First-principles data

According to TPSS, CdTiTa (space group P4/nmm) has a D(E) averaged from about 0.2 eV below to about 0.2 eV above EF of 0.767 states/eV per atom. According to HISS, Au3Ag (space group P-6m2) has a D(E) averaged from about 0.2 eV below to about 0.2 eV above EF of 0.245 states/eV per atom and a mean Fermi speed of 14.43 10⁵ m/s. At the optB86b-vdW level, Pb4HgS3Se2 (space group I4mm) shows a D(E) averaged from about 0.2 eV below to about 0.2 eV above EF of 0.126 states/eV per atom. According to GGA-PBEsol, Au2HgGeTe4 (space group I-42m) (uniaxial [100] strain of -1%) has a D(E) averaged from about 0.2 eV below to about 0.2 eV above EF of 0.170 states/eV per atom, an E_strain of 0.239 meV per atom and a uniaxial stress σ (positive in tension) of -0.243 GPa. According to r²SCAN, Zr3W2 (space group I4/mmm) (fixed Ta3W2 cell) has a D(E) averaged from about 0.2 eV below to about 0.2 eV above EF of 1.345 states/eV per atom. According to r²SCAN-L, MgHfPd2 (space group Fm-3m) (+2% equibiaxial strain in (111)) has a D(E) averaged from about 0.2 eV below to about 0.2 eV above EF of 0.586 states/eV per atom, a mean Fermi speed of 5.945 10⁵ m/s, an E_strain of 8.254 meV per atom and a ⟨σ∥⟩ (tension positive) of 3.923 GPa. At the GGA-PBEsol level, WNb5 (space group Cmmm) shows a D(E) averaged from about 0.2 eV below to about 0.2 eV above EF of 1.189 states/eV per atom. According to r²SCAN+SOC, Heusler Co2MnGa (space group Fm-3m) has a D(E) averaged from about 0.2 eV below to about 0.2 eV above EF of 0.679 states/eV per atom, a largest single-site spin moment (m_max) of 3.031 Bohr magnetons and a maximum absolute local orbital moment of 0.012 Bohr magnetons. Experimentally, it has an ordered moment of 3 μB (L21, for Mn). At the HSE03+SOC level, TiRu3B (space group Pm-3m) shows a D(E) averaged from about 0.2 eV below to about 0.2 eV above EF of 0.307 states/eV per atom. According to AM05, Sr2NiCuAs2 (space group P-6m2) has a D(E) averaged from about 0.2 eV below to about 0.2 eV above EF of 0.473 states/eV per atom. At the HSE level, In3TeIS (space group P3m1) (fixed In3TeSeS cell) (remark: doubtful) shows a D(E) averaged from about 0.2 eV below to about 0.2 eV above EF of 0.391 states/eV per atom. According to optB88-vdW, Pt2ZrS3Se3 (space group P3m1) (external pressure of 2 GPa) has a D(E) averaged from about 0.2 eV below to about 0.2 eV above EF of 0.089 states/eV per atom. According to mBEEF, CoNi2Ga (space group P4/mmm) (on the lattice of PtNi2Ga) has a D(E) averaged from about 0.2 eV below to about 0.2 eV above EF of 0.541 states/eV per atom, a mean Fermi speed of 2.860 10⁵ m/s, a spin polarization near EF of -49.70 % and a largest single-site spin moment (m_max) of 1.778 Bohr magnetons. According to GGA-PBEsol, Zr2MoCu (space group P4/mmm) has a D(E) averaged from about 0.2 eV below to about 0.2 eV above EF of 0.873 states/eV per atom, a mean Fermi speed of 3.664 10⁵ m/s, an isotropic shear modulus μ (Hill approximation) of 44.06 GPa, an isotropic Young's modulus in the Voigt–Reuss–Hill (VRH) scheme of 119.6 GPa, a C11 of 226.8 GPa and a C12 of 118.1 GPa. At the LDA level, PbSi3CGe3 (space group Amm2) (under biaxial strain of +2.25% in the (010) plane, other dimensions fixed) shows a D(E) averaged from about 0.2 eV below to about 0.2 eV above EF of 0.281 states/eV per atom, an E_strain of 8.373 meV per atom and a ⟨σ∥⟩ (tension positive) of 3.081 GPa. According to r²SCAN+SOC, ScSbSe (space group P4/nmm) (uniaxial [001] strain of +4.5%) has a D(E) averaged from about 0.2 eV below to about 0.2 eV above EF of 0.420 states/eV per atom and a uniaxial stress σ (positive in tension) of 3.822 GPa. At the r²SCAN+rVV10 level, CrHfWN3 (space group P3m1) shows a D(E) averaged from about 0.2 eV below to about 0.2 eV above EF of 0.424 states/eV per atom. At the HSE level, tantalum tetraboride (space group P63/mmc) shows a D(E) averaged from about 0.2 eV below to about 0.2 eV above EF of 0.193 states/eV per atom. According to r²SCAN+SOC, Au7Ga (space group Fm-3m) has a D(E) averaged from about 0.2 eV below to about 0.2 eV above EF of 0.323 states/eV per atom. According to HSE12+SOC, IrCuAl2 (space group Cmme) has a D(E) averaged from about 0.2 eV below to about 0.2 eV above EF of 0.046 states/eV per atom. At the r²SCAN+rVV10 level, SnPbGe2Te6 (space group P312) (-0.5% equibiaxial strain in (0001)) shows a D(E) averaged from about 0.2 eV below to about 0.2 eV above EF of 0.284 states/eV per atom, an E_strain of 0.399 meV per atom and a ⟨σ∥⟩ (tension positive) of -0.373 GPa. According to HSE, Rh5Zn (space group P4/mmm) (under biaxial strain of +2.4% in the (001) plane, other dimensions fixed) has a D(E) averaged from about 0.2 eV below to about 0.2 eV above EF of 0.849 states/eV per atom, an E_strain of 25.08 meV per atom and a ⟨σ∥⟩ (tension positive) of 11.55 GPa. At the r²SCAN+SOC level, VWS2Se2 (space group Cm) (fixed MoWS2Se2 cell) shows a D(E) averaged from about 0.2 eV below to about 0.2 eV above EF of 0.473 states/eV per atom. At the MS-PBEl level, MoSi2-type AlAu2 (space group I4/mmm) shows a D(E) averaged from about 0.2 eV below to about 0.2 eV above EF of 0.236 states/eV per atom and a mean Fermi speed of 11.64 10⁵ m/s. At the SCAN level, delta-Pd2Al3 (space group P-3m1) (-1% equibiaxial strain in (11-20)) shows a D(E) averaged from about 0.2 eV below to about 0.2 eV above EF of 0.214 states/eV per atom, an E_strain of 3.024 meV per atom and a ⟨σ∥⟩ (tension positive) of -3.055 GPa. At the r²SCAN level, CaCu3B2 (space group P6/mmm) shows a D(E) averaged from about 0.2 eV below to about 0.2 eV above EF of 0.509 states/eV per atom, a direction-averaged Drude plasma frequency of 6.213 eV, an ab-plane unscreened plasma frequency of 5.877 eV, a bare c-axis plasma frequency ωp,c of 6.835 eV, a product of resistivity and electron mean free path, averaged over directions of 8.156 10⁻¹⁶ Ω m² and a resistivity–mean free path product in the basal plane of 8.376 10⁻¹⁶ Ω m². At the r²SCAN level, SrAgGe3 (space group I4mm) shows a D(E) averaged from about 0.2 eV below to about 0.2 eV above EF of 0.257 states/eV per atom. According to WC, Rh4AgLi (space group Pmmm) (under +3.6% shear between [010] and [001]) has a D(E) averaged from about 0.2 eV below to about 0.2 eV above EF of 1.216 states/eV per atom, an E_strain of 5.497 meV per atom and a shear component of the stress tensor of 3.523 GPa. According to r²SCAN+SOC, Ta4Ti2C3 (space group P31m) has a D(E) averaged from about 0.2 eV below to about 0.2 eV above EF of 0.690 states/eV per atom. At the optB86b-vdW level, BaIrSiO6 (space group P312) (+2% uniaxial strain along [11-20], other dimensions held) shows a D(E) averaged from about 0.2 eV below to about 0.2 eV above EF of 0.643 states/eV per atom, a spin polarization near EF of 27.29 % and a largest single-site spin moment (m_max) of 0.774 Bohr magnetons. At the HISS level, V2Ru3 (space group I4/mmm) shows a D(E) averaged from about 0.2 eV below to about 0.2 eV above EF of 0.419 states/eV per atom. According to TPSS, Hf3TiIn (space group Imm2) (+1% uniaxial strain along [100]) has a D(E) averaged from about 0.2 eV below to about 0.2 eV above EF of 1.092 states/eV per atom.